First-principles data

CaTlTeI (space group R3m), neutral Te vacancy, 28-atom cell, from the pure elements
functional: rVV10
formation energy: 3.13 eV

TaS2 (space group R-3m)
functional: r2SCAN+D3(BJ)
density of states within about 0.4 eV of the Fermi level: 0.452 states/eV per atom

MgSc2Al9 (space group P4/mmm), neutral Mg_Sc, 48-atom simulation cell, with respect to the elemental phases
functional: OFR2
remark: doubtful: it includes the strain energy of another functional's geometry
formation energy: 1.98 eV

hexagonal LaH3O3 (space group P63/m), (0001)-oriented surface, d_slab = 9.5 Å
functional: r2SCAN+D3(BJ)+SOC
ionization potential: 5.68 eV

MnCo2Ge (space group Fm-3m), Lu_Mn, 1 in every 8 substituted
functional: r2SCAN
lattice constant a: 5.736 Å
mean distance from the doped site to its 8 nearest neighbours: 2.565 Å
change in volume per atom: 2.674 %

B3PAsSb (space group Cm), (010)-oriented surface, d_slab = 6.8 Å
functional: HSE06
theoretical smallest direct gap: 1.478 eV

Cu2MoSe4 (space group I-42m), 2D sheet, number of layers: 2
functional: optPBE-vdW
electron affinity: 4.47 eV

NbW2Ge2Si4 (space group I4mm)
functional: r2SCAN
density of states within about 0.2 eV of the Fermi level: 0.216 states/eV per atom

MgHg2S3 (space group Cmc21), (100)-oriented surface, d_slab = 18.4 Å
functional: N12
electron affinity: 4.45 eV

La2Ir3RhGe4 (space group P-4m2), neutral Ir_Ge (site 3 of 3), 30-atom host supercell
functional: PBEsol
density of states within about 0.4 eV of the Fermi level: 0.551 states/eV per atom

BaHfAs2 (space group R-3m), neutral Hf_Ba, 28-atom simulation cell, with respect to the elemental phases
functional: OFR2
remark: doubtful: it includes the strain energy of another functional's geometry
formation energy: 2.46 eV

ScHfP2 (space group R-3m), (10-10)-oriented surface, d_slab = 5.3 Å
functional: PBEsol
theoretical band gap: 0.00 eV

β-molybdenum diboride (space group R-3m), Re_Mo, 1 in every 8 substituted
functional: r2SCAN
density of states within about 0.4 eV of the Fermi level: 0.262 states/eV per atom

Mg2Ge2Se2STe3 (space group Cm)
functional: HSE03
theoretical band gap: 0.50 eV

Ba5RhAu2 (space group Pbam)
functional: PBEsol
bulk modulus: 25 GPa

NiAgIn2 (space group Imm2), (010) surface, 6.5 Å film
functional: HSE06
remark: doubtful: the cell's symmetry or starting geometry may have kept it from a lower structure
work function: 4.18 eV

GaBNP (space group C2/m), 2D sheet, 1-layer slab
functional: rVV10
cleavage energy: 0.48 J/m²

Al2PAs (space group C2), neutral v_Al (next to 2 As and 2 P), 36-atom host supercell
functional: HSE06
remark: doubtful: the cell, or its vacuum, may be too small for this result
theoretical widest gap near the Fermi level: 1.065 eV
theoretical gap between filled and empty levels: 0.778 eV
net spin moment of the cell: 1 μB
largest spin moment on one atom: 0.310 μB

CaRu2S4O2 (space group C2)
functional: SOGGA
remark: doubtful: it includes the strain energy of another functional's geometry
formation energy: -0.80 eV per atom

Cd2InSbO6 (space group R3), Zn_Cd (3-fold site), 1 in every 6 substituted
functional: evGW@r2SCAN
theoretical widest gap near the Fermi level: 2.713 eV
theoretical gap between filled and empty levels: 2.713 eV

GaAlAsSb (space group Pmc21)
functional: PET-OMat-S (machine-learned potential)
lowest optical phonon at the zone centre (negative if imaginary): 49.02 cm⁻¹

MgMnRhPt, (110) slab, thickness ≈ 9 Å, Cd substituted for the outermost Mg
functional: MGGAC
density of states within about 0.2 eV of the Fermi level: 0.430 states/eV per atom
spin polarisation near the Fermi level: -14.84 %
largest spin moment on one atom: 4.187 μB

CrCoGe (space group P63/mmc), As_Ge, 1 in every 12 substituted
functional: HSE12s
remark: doubtful: the run may have ended in a false, metastable or unconverged electronic or spin state
density of states within about 0.4 eV of the Fermi level: 0.288 states/eV per atom
spin polarisation near the Fermi level: 4.44 %
net spin moment of the cell: 50.64 μB
largest spin moment on one atom: 3.079 μB

AgAl3 (space group P4/nmm)
functional: r2SCAN
volume: 16.3 Å³ per atom

LaNiGa3 (space group I-4m2), (100)-oriented surface, d_slab = 8.4 Å
functional: HSE06
theoretical band gap: 0.00 eV

MgHfZrZn (space group P4mm), (110)-oriented surface, d_slab = 10.9 Å
functional: r2SCAN
work function: 3.82 eV

GaAlP2 (space group P21/m), neutral v_P (next to 1 Al, 2 Ga and 1 P), 32-atom simulation cell, with respect to the elemental phases
functional: LDA
remark: doubtful: it includes the strain energy of another functional's geometry
formation energy: 2.65 eV

KRhTe2 (space group R-3m), Mn_Rh, 1 in every 7 substituted
functional: PBEsol0
theoretical widest gap near the Fermi level: 1.115 eV
theoretical gap between filled and empty levels: 0.000 eV
net spin moment of the cell: 4 μB
largest spin moment on one atom: 4.435 μB

ruthenium(III) iodide (space group P-31m), Sn_Ru, 1 in every 6 substituted
functional: r2SCAN
density of states within about 0.4 eV of the Fermi level: 0.748 states/eV per atom
spin polarisation near the Fermi level: -49.56 %
net spin moment of the cell: 3.949 μB
largest spin moment on one atom: 0.693 μB

CsCl-type CoGa, Pd_Co, 1 in every 16 substituted
functional: r2SCAN+rVV10
remark: doubtful: the cells may be in different spin or electronic states, so their differences needn't come from the stated change
substitution energy: -0.81 eV

Cu3Au-type Pt3In, (311)-oriented surface, d_slab = 7.2 Å
functional: HSE06
density of states within about 0.2 eV of the Fermi level: 0.472 states/eV per atom

calcium manganese pyrophosphate (space group P-1), N_O (site 7 of 7), 1 in every 28 substituted
functional: HISS
remark: doubtful
theoretical widest gap near the Fermi level: 3.270 eV